First-principles data

Q: What does HSE06 on r²SCAN geometries give for a Zn atom (with a share of the trapped electrons; neighbours O at 1.97 and 2.09 Å; nearest metal Ga at 2.42 Å; 1.5 Å from the defect) at an O vacancy with one H 3.4 Å away (charge -1; as H on metal; the missing O was bonded to 1 Ga and 3 Zn; the metals nearest to the vacant site are Zn at 1.5 Å, Ga at 1.6 Å, Zn at 2.8 Å, Zn at 3.3 Å and Zn at 3.4 Å) in amorphous multicomponent oxide with In, Ga and Zn cations in a mole ratio of 1:1:2 (remark: such values missed their lab check; a learned potential made the glass; metals trap two of the electrons, and in HSE06 such forms are almost never as stable as charge +1)?
A: The ⁶⁷Zn C_Q is 43.1 MHz and the EFG asymmetry parameter η is 0.55.

Q: What does optB88-vdW//rev-vdW-DF2 give for CH3NCH* → CH3N* + CH* on Si/Ti-terminated Ti5Si3(0001) (remark: the same calculation in rev-vdW-DF2 missed its lab check; the program warned about an electronic state)?
A: The forward barrier Ea,fwd, referenced to the adsorbed reactant is 1.05 eV.

Q: What does r²SCAN ΔSCF on r²SCAN+rVV10 geometries give for a surface Ir atom (bonded to 9 Ir, and to C of the adsorbate; 0.2 Å above the adsorbate-free surface's top heavy atom; one of 3 alike) beside intact adsorbed Co(CO)3(NO) on bare Ir(111) surface (surface coverage 0.98 nm⁻²) (remark: its lab check passed, but had no case like this; at best metastable, as a reacted form is lower)?
A: The Ir 4f7/2 core-level binding energy relative to EF (calibrated against one experimental peak) is 60.87 eV, the Ir 4f7/2 CLS relative to the substrate component is 0.06 eV, the initial-state part of BE(Ir 4f7/2) − BE(substrate Ir 4f7/2) is -0.16 eV and the Ir 4f7/2 final-state shift vs. the substrate line is 0.22 eV.

Task: estimate the r²SCAN+rVV10 result for Co_4 on clean monoclinic WO3(001) (before reaction with the surface) (remark: this method missed its lab check; an atom lies within the surface; the heaped form may be barely stable, or a saddle).
Answer: ΔE(upright or heaped − flat-lying) 0.21 eV

Task: estimate the r²SCAN+rVV10 result for one Ar atom in a-Zr2Al2O7 (static, min.-energy site, 1 cell, d(center–nearest atom) = 1.58 Å in pristine glass, min. contact d(Ar···O) = 2.54 Å) (remark: a learned potential made the glass; bonds of the glass change).
Answer: highest harmonic frequency of the guest (host atoms fixed) 250 cm⁻¹, 2nd highest harmonic normal-mode frequency of the gas species with the glass network fixed 180 cm⁻¹ and harmonic wavenumber ν̃ of the 3rd highest guest mode in a rigid glass matrix 140 cm⁻¹

Q: What does r²SCAN ΔSCF give for an O atom (neighbours Ga at 1.90 Å (which has 4 O), Ga at 1.95 Å (5 O), In at 2.07 Å (6 O)) in amorphous multicomponent oxide with In, Ga and Zn cations in a mole ratio of 3:2:1 (quenched structure 3, no defects) (remark: not checked against measurements; a learned potential made the glass)?
A: The O 1s core-level binding energy shift relative to the O average in the defect-free film is -0.44 eV.

Task: estimate the LAK on r²SCAN geometries result for a Ga atom (bonded to 5 O; 3.76 Å from the defect) at an O vacancy (charge +2; the missing O was bonded to 2 Ga and 1 Zn; nearest metals Ga at 2.0 Å, Ga at 2.3 Å, Ga at 2.6 Å, Zn at 2.7 Å and In at 3.4 Å) in amorphous In-Ga-Zn oxide (In:Ga:Zn = 1:4:1) (remark: such values missed their lab check; a learned potential made the glass; includes a lasting rearrangement of the glass).
Answer: ⁷¹Ga C_Q 10.1 MHz

Task: estimate the HSE06 ΔSCF on r²SCAN+rVV10 geometries result for an O atom (in C6H14O2Ti; bonded to C and Ti) of the adsorbed product of the step O-H* + O-Ti(OiPr)3* → (O)2Ti(OiPr)2* + iPrOH (earlier: Ti(OiPr)4 binds at O-H and loses OiPr as iPrOH) on hydroxylated monoclinic HfO2(-111), with 2.3 terminal OH and 2.3 bridging OH per nm² (coverage 0.76 per nm²) (remark: not checked against measurements; the product may have lower forms).
Answer: core-level O 1s binding-energy shift relative to O bonded to C and Ti in gaseous Ti(OiPr)4 -0.11 eV

Q: What does r²SCAN molecular dynamics give for one impact of a neutral 5 eV F atom on substrate-free single-layer h-BN (0° incidence (along the normal), aimed 0.1 Å from the top B atom, passing a top B at 0.10 Å and a top N at 1.38 Å, slab temperature 0 K, depths from the uppermost host atom, positive into the slab) (remark: one trajectory, not a mean)?
A: The kinetic energy (KE) of the substrate atoms at a simulation time of 76.8 fs is 2.64 eV and the kinetic energy (KE) of the substrate atoms at a simulation time of 118.8 fs is 2.09 eV.

Q: What does r²SCAN+rVV10 give for the Mo(110)/wz-Al0.67Sc0.33N(0001)/Mo(110) heterostructure under short-circuit conditions (8 cation planes thick, ordered alloy with zigzag chains of the rarer cation, bcc Mo strained to fit the film, abrupt single-domain model, polarized from bottom to top, with one N moved from the film's outermost layer into the electrode at the top interface, one per 83 Å², neutral cell, planes counted from the interface that the polarization points away from) (remark: not checked against measurements)?
A: The defect-induced band-edge shift in cation plane 1 (referenced to EF) is -0.01 eV, the defect-induced band-edge shift in cation plane 2 (referenced to EF) is -0.04 eV, the defect-induced band-edge shift in cation plane 3 (referenced to EF) is -0.08 eV, the defect-induced band-edge shift in cation plane 4 (referenced to EF) is -0.13 eV, the defect-induced band-edge shift in cation plane 5 (referenced to EF) is -0.17 eV and the defect-induced band-edge shift in cation plane 6 (referenced to EF) is -0.20 eV.

Q: What does BEEF-vdW on rescaled rev-vdW-DF2 geometries give for the Sc-terminated ScSi(010) surface covered by a layer of F atoms (axes c < a < b, 5.2 F atoms/nm²) (remark: the same calculation in rev-vdW-DF2 missed its lab check on pure metals)?
A: The average binding energy per F with μ_F = E(HF, g) − ½ E(H2, g), negative if exothermic is -2.17 eV.

Task: estimate the r²SCAN + one-dimensional multiphonon theory with HSE06 coupling result for a technetium atom occupying a silicon lattice site in α-quartz SiO2 (total spin moment of 4 μB in the -1 charge state and 3 μB in the -2 charge state) (remark: the repulsion is overstated; depends on where the coupling is taken; such values missed their lab check badly, and real capture can be far faster).
Answer: σn(T = 300 K) for direct multiphonon capture of an electron at a defect of charge -1 1.3e-20 cm²